Calculated properties

With DFT-LDA, we obtain for YAl2Cu3O6 (space group C2/m, No. 12) an electron band mass of 0.66 m0.
With GLLB-SC, we obtain for rubidium trisulfide (space group Cmc2_1, No. 36) an electron band mass of 0.74 m0.
Calculations on Cu2Cd3P10 (space group R3m, No. 160) ([1-100] axis strained uniaxially by +1%) with WC (remark: doubtful) yield an electron band mass of 0.23 m0.
Calculations on K2TaNbO6 (space group R3m) with DFT (PBE) yield an electron band mass of 0.56 m0.
Calculations on BaHfTi2O7 (space group Imma, No. 74) (external pressure of 12 GPa) with r2SCAN meta-GGA (remark: doubtful: the result may have an error that comes from the set-up or the analysis) yield an electron band mass of 0.92 m0.
With r2SCAN+D3(BJ), we obtain for Al2TeSe (space group R3m) (remark: doubtful) an electron band mass of 0.42 m0.
With PBE+D3(BJ), we obtain for Sn2HfS6 (space group P-3m1, No. 164) an electron band mass of 0.52 m0.
With DFT-LDA, we obtain for WMo3S3Se5 (space group P3m1) (+2.4% biaxial strain in the (0001) plane) (remark: doubtful: the gap is so narrow that the bands may be inverted) an electron band mass of 0.75 m0.
With DFT (PBEsol), we obtain for TlGaSeTe (space group P4/mbm, No. 127) an electron band mass of 0.40 m0.
Calculations on yttrium metaborate (space group Ibam, No. 72) ((100)-plane biaxial strain: +1.2%) with r2SCAN+SOC yield an electron band mass of 1.03 m0.
Calculations on CaSrSn2O6 (space group P4/mmm, No. 123) with r2SCAN meta-GGA yield an electron band mass of 0.24 m0.
Calculations on InGaAl4N6 (space group P3m1) (+0.75% biaxial strain in the (0001) plane) with DFT (PBE) yield an electron band mass of 0.29 m0.
With r2SCAN meta-GGA, we obtain for potassium hexabromostannate (space group P4/mnc, No. 128) an electron band mass of 0.50 m0.
With r2SCAN meta-GGA, we obtain for Sr2PbSnO6 (space group Fm-3m) (on the lattice of Sr2TiSnO6) an electron band mass of 0.22 m0.
Calculations on SnPtS4 (space group P-3m1, No. 164) with DFT-LDA yield an electron band mass of 0.39 m0.
With rev-vdW-DF2, we obtain for AlB5N4P2 (space group P3m1) an electron band mass of 0.85 m0.